| compound | system | functional | remark | result |
|---|---|---|---|---|
| Ba-substituted m-phase Hf0.5Zr0.5O2 (P21/c) with a Ba cation fraction of 3.12% and a compensating O-vacancy fraction of 1.56% | Zr16Hf15BaO63 SQS supercell, one configuration, matched to the polar phase's (001) plane at -1% biaxial strain, own lowest-energy orientation | r2SCAN+rVV10 | - | effective coordination of Ba atoms 5.8; mean Ba bond length 2.545 Å; effective coordination of Hf atoms 6.6; mean Hf bond length 2.116 Å; effective coordination of Zr atoms 6.6; mean Zr bond length 2.130 Å |
| polar orthorhombic (Pca21) HfO2 with Ba on 9.38% of the cation sites and compensating vacancies on 4.69% of the O sites | stress-free, one quasi-random Hf29Ba3O61 cell | r2SCAN+rVV10 | a more distorted form of the stress-free polar phase is lower | effective coordination of Ba atoms 6.1; mean Ba bond length 2.547 Å; effective coordination of Hf atoms 6.4; mean Hf bond length 2.125 Å; effective coordination of O atoms 3.2; mean O bond length 2.130 Å |